- TS for inward diffusion of B into FM Ni(100), 1.8 B atoms per nm², between the lowest-energy site up to 2.15 Å below the surface and the lowest-energy site 2.15–4.3 Å below it: rev-vdW-DF2 (remark: a whole plane shifted sideways, so it may depend on the slab's size; the saddle leads to a state with a displaced host atom) height of B relative to the top atomic plane of the clean surface -2.11 angstrom, shortest B–Ni distance 1.84 angstrom, atoms-in-molecules (AIM) charge of boron 0.09 e, change in slab magnetic moment Δμ -2.2 Bohr magnetons
- B/Mo(100) penetration TS, 1.3 B atoms per nm², between the lowest-energy site up to 2.15 Å below the surface and the lowest-energy site 2.15–4.3 Å below it: rev-vdW-DF2 height of B relative to the top atomic plane of the clean surface -3.21 angstrom, shortest B–Mo distance 2.12 angstrom, atoms-in-molecules (AIM) charge of boron -0.78 e
- B/Rh(110) penetration TS, 1.6 B atoms per nm², between the lowest-energy site up to 2.15 Å below the surface and the lowest-energy site 2.15–4.3 Å below it: rev-vdW-DF2 height of B relative to the top atomic plane of the clean surface -3.41 angstrom, shortest B–Rh distance 1.88 angstrom, atoms-in-molecules (AIM) charge of boron 0.61 e